{"compound": "cubic Ir", "space_group": "Fm-3m", "system": "relaxed [111] tensile loading at a fixed hydrostatic pressure of −2 GPa, stress and strain measured from equilibrium at that pressure", "method": "r2SCAN meta-GGA", "remark": "past the first instability in r2SCAN", "length of the most stretched Ir–Ir bond at 22.5% tensile strain [Å]": 3.120}